Computed values

dissociation of adsorbed CH3O into CH3* and O* on Al-terminated NiAl(100) by optB88-vdW//rev-vdW-DF2 (remark: not checked against measurements) -> ΔE of reaction with adsorbates at infinite separation -1.35 eV